According to DFT-PBEsol, the band of the symmetric Ge-H stretch of GeH3 bonded to Si (one mode per cell) at the reacting site after the step Ge2H6(g) → GeH3* + GeH3* (at neighbouring atoms of two dimers in one row (bare Si and bare Ge)) on H/Si(001)-(2×1) (fully covered apart from the reacting sites) (cell area 2.4 nm²) (remark: not checked against measurements; the product may have lower forms) has an infrared intensity (per cell, field normal to the surface) of 49 km/mol.
At the r2SCAN+rVV10 level, the band of the antisymmetric C-H stretch of CH3 bonded to N (the lower in wavenumber of 2 such; one mode per cell) at the reacting site after the step O-H* + SiMe3(NMe2) → O-SiMe2(NMe2)* + CH4 on SiO2 (amorphous, surface OH: 4.1 nm⁻²) (cell area 1.5 nm²) (remark: not checked against measurements; one small patch, and a learned potential made the glass; noisy force constants; the product may have lower forms) shows an infrared intensity (per cell, field normal to the surface) of 3.8 km/mol.